BiIn2La8 in C2/m | r2SCAN meta-GGA | bulk modulus: 37 GPa
Ga2Ni4ScLa in P-6m2 | r2SCAN meta-GGA | bulk modulus: 103 GPa
Ga4InCo5 in P4/mmm | r2SCAN meta-GGA | bulk modulus: 158 GPa
RuGdSr2O6 in C2/m | r2SCAN meta-GGA | bulk modulus: 146 GPa
Ni4MnCa2Ge3 in P-4m2 | r2SCAN meta-GGA | bulk modulus: 104 GPa
calcium cyanamide in Pnma | r2SCAN meta-GGA | bulk modulus: 65 GPa
Y4SiTe3 in Cmmm | r2SCAN+rVV10 | bulk modulus: 66 GPa
Ca3Ag2Au in Cmmm | r2SCAN meta-GGA | bulk modulus: 44 GPa
GaGeTe in R-3m | r2SCAN+rVV10 | bulk modulus: 33 GPa
Al2Pt7Ba3 in R-3m | r2SCAN meta-GGA | bulk modulus: 110 GPa
Ta6CrAl in Pm-3 | r2SCAN meta-GGA | bulk modulus: 186 GPa
Co2SiP4O14 in C2/c | r2SCAN+U | bulk modulus: 74 GPa
Ca3Rh8B6 in Fmmm | r2SCAN meta-GGA | bulk modulus: 183 GPa
IrNb2Zr in F-43m | r2SCAN meta-GGA | bulk modulus: 198 GPa
Pd3IrY4 in P4/mmm | r2SCAN meta-GGA | bulk modulus: 105 GPa
Ta2Ge in Pnma | r2SCAN meta-GGA | bulk modulus: 210 GPa